We ran PBEsol on Sn substituting for Cu in stannite Cu2ZnGeS4 (I-42m) (1 in 10) and found that its substitutional energy is 2.3 eV. When the S_{P} defect in Ca₅SbP₂ (Fmmm) (1 of 8 replaced) is calculated with SCAN+rVV10 (remark: doubtful: it includes the strain energy of another functional's geometry), the substitutional energy is -1.3 eV. We ran HSE06 on the Te_{S} defect (5-fold site) in Sc₃S₄ (P1̄) (1 of 16 replaced) and found that its substitutional energy is 1.9 eV. We ran HSE06 on Ir substituting for Si in ZrNi2Si2 (I4/mmm) (1 in 10) and found that its substitutional energy is 2.1 eV. We ran r2SCAN on the K_{Ca} defect in orthorhombic CaGe₂O₅ (1 of 4 replaced) and found that its substitutional energy is 6.4 eV. When the Sc_{Lu} defect in fergusonite lutetium orthoniobate (C2/c) (1 of 4 replaced) is calculated with MACE-MPA-0 (machine-learned potential), the substitutional energy is 1.0 eV. When the Zr_{Ti} defect (site 4 of 4) in HfTi₄NbN₆ (Pm) (1 of 8 replaced) is calculated with r2SCAN, the substitutional energy is 0.3 eV. When the Pb_{In} defect in AgCd₂InS₄ (I4̄2m) (1 of 5 replaced) is calculated with MACE-MPA-0 (machine-learned potential), the substitutional energy is 1.2 eV. We ran SOGGA on the Cu_{Au} defect (next to 10 Au and 2 Sn) in ζ′-Au₅Sn (1 of 20 replaced) (remark: doubtful: it includes the strain energy of another functional's geometry) and found that its substitutional energy is 0.1 eV. We ran HSE06 on Pb substituting for Nb in Nb2C (P-3m1) (1 in 18) and found that its substitutional energy is 4.1 eV. When Nb substituting for W in WIrO6 (Fm-3m) (1 in 4) is calculated with LDA (remark: doubtful: it includes the strain energy of another functional's geometry), the substitutional energy is -0.5 eV. We ran r2SCAN on the Cd_{Zn} defect in MnZnTi₂O₆ (R3) (1 of 4 replaced) and found that its substitutional energy is 0.7 eV. When the Al_{Ga} defect (site 2 of 3) in In₃Ga₃SeTe₅ (Cm) (1 of 9 replaced) is calculated with rVV10, the substitutional energy is -0.2 eV. We ran HSE06 on the C_{P} defect in V₅P₃ (P6₃/mcm) (1 of 12 replaced) and found that its substitutional energy is 2.1 eV. When the Ga_{Al} defect in HfRhPtAl (I4̄m2) (1 of 8 replaced) is calculated with HSE06, the substitutional energy is 0.4 eV. We ran r2SCAN on the Lu_{Sr} defect (site 1 of 2) in Sr₆S₅Se (C2/m) (1 of 24 replaced) (remark: doubtful) and found that its substitutional energy is 1.2 eV.